1. Ir4Ni (I4/m), (100) surface, 8.9 Å film: DFT-r2SCAN avg. NN distance r_NN 2.609 Å, geometric slab thickness excluding atomic radii 8.121 Å, minimum nearest-neighbour distance 2.588 Å
2. Pt5Cu (No. 12): MEAM (force field) bulk modulus 253 GPa
3. Ba3LaO4 (I4/mmm): DFT-HSE06 electronic density of states near the Fermi level (within about 0.2 eV) 0.204 states/eV per atom
4. Y2Pt3Cu (P63/mmc): DFT-r2SCAN lattice constant a 5.494 Å, c-axis lattice parameter 8.293 Å
5. Ti5N2 (No. 2), neutral Ti vacancy (VTi) (site 1 of 3), 28-atom cell, N-rich: DFT (LDA) (remark: doubtful: it includes the strain energy of another functional's geometry) ΔE_f 2.21 eV
6. Ga3Al2As3PSb (C2): DFT-PBEsol mean atomic volume 23.4 Å³ per atom
7. C14 MgIr2, (10-10) surface plane, 13.4 Å film: DFT-r2SCAN surface energy 2.00 J/m^2
8. La3P2S (No. 164), (11-20) surface plane, 10.5 Å film: DFT-HSE06 (remark: doubtful: it includes the strain energy of another functional's geometry) surface energy 1.21 J/m^2